Computed values

compound  space group  theory  remark  result
trigonal TiNb2S2Se4  P3m1  r2SCAN+D3(BJ)  -  ρ 5.221 g/cm^3; mean nearest-neighbour (NN) spacing 2.546 Å; cell length a 3.417 Å; average of the 6 shortest interatomic distances from the Nb site 2.589 Å
Au3Ag4In2  C2/m  r2SCAN  -  mean atomic volume 18.3 Å3/atom
ScSb2O4Cl  P4/mmm  WC  -  mean atomic volume 14.3 Å3/atom
tetragonal Fe3Au2  P4/mmm  MACE-MPA-0 (machine-learned potential)  -  wavenumber of the lowest-lying optical phonon at the Brillouin zone centre (negative if imaginary) 40.48 cm^-1
rhombohedral Mo3MnSe8  R-3m  OFR2  -  DOS within ~0.4 eV of E_F 0.586 states/eV per atom; near-E_F spin polarization 15.55 %; largest atomic spin magnetic moment 3.099 Bohr magnetons
tetragonal ordered Rb0.5K0.5Br0.5I0.5  P4/mmm  PBEsol  without LO-TO splitting  top zone-centre optical mode 113 cm^-1
tetragonal AuAlTe2  I-42d  optPBE-vdW  doubtful: the gap is so narrow that the bands may be crossed or inverted  computed lowest direct bandgap 0.125 eV
orthorhombic CoAu4Cu3  Pmmm  PET-OMat-S (machine-learned potential)  without LO-TO splitting  top zone-centre optical mode 193 cm^-1